At the r²SCAN level, YFe4Al [F-43m, #216] shows a net magnetic moment μ of 1.56 μB/atom.
According to r²SCAN, Hf5FeZn4 [P4/mmm, #123] has a net magnetic moment μ of 0.05 μB/atom.
According to r²SCAN, BaGaN [Cm, #8] has a net magnetic moment μ of 0.00 μB/atom.
According to r2SCAN+rVV10, RbBaCrS4 [P21/m, #11] has a net magnetic moment μ of 0.14 μB/atom.
At the r2SCAN+U level, ZnMnTi(PO4)3 [Cc] shows a net magnetic moment μ of 0.22 μB/atom.
According to r2SCAN+U, NiSe2O5 [Pbcn, #60] has a net magnetic moment μ of 0.00 μB/atom.
According to r²SCAN, MnNi4Pd [F-43m, #216] has a net magnetic moment μ of 1.10 μB/atom.
At the r2SCAN+U level, Sr2FeF6 [P21/c] shows a net magnetic moment μ of 0.44 μB/atom.